Computed values

Cs3Li2Br5 in Cm | GW (G0W0 from r²SCAN) | theoretical widest gap in the density of states around E_F 6.699 eV | theoretical HOMO-LUMO gap 6.699 eV
GaAl₃As₂PBi in Cm | PET-OMAD-S (machine-learned potential) | shear modulus (VRH average) 30.28 GPa | Hill Young's modulus E_H 77.82 GPa | max. Γ phonon freq. (computed cell) 374.0 1/cm | mixing enthalpy with respect to R3m GaAl₃P₃Bi and R3m GaAl₃As₃Bi 2.028 meV per atom | Poisson's ratio from the Hill-averaged bulk and shear moduli 0.285 | polycrystalline longitudinal elastic wave velocity v_l 4.655 km s⁻¹
Zr2V3Cr in R-3m, Na substituting for Zr, 1 in 8 | PET-MAD-S 1.6 (machine-learned potential) | ΔE_sub 3.57 eV
SiSb₄Te₇ in P3̄m1, Cl_Te (site 4 of 4), 1 of 28 replaced | BEEF-vdW | theoretical widest gap in the density of states around E_F 0.294 eV | theoretical HOMO-LUMO gap 0.000 eV